Calculated properties

Q: What does PET-OMat-S (machine-learned potential) give for Ni3Cu (space group P4/mmm)?
A: The V/N is 11.0 Å3/atom.